DFT results

CdTiVO₄ [No. 8] by r2SCAN => average Cd-site bond length (3 nearest neighbors) 2.135 Å
Y₃Pd₂Cd₄ [No. 12] by r2SCAN => average Cd-site bond length (3 nearest neighbors) 2.920 Å